DFT results

monoclinic Ca4Zn4As3PH4 in Cm; r2SCAN; average distance between P and its 3 nearest neighbours 2.421 angstrom; average distance between As and its 3 nearest neighbours 2.479 angstrom